First-principles data

At the HSEsol level, CaAs2O6 (space group P-31m, No. 162) shows a formation energy of -1.94 eV/atom.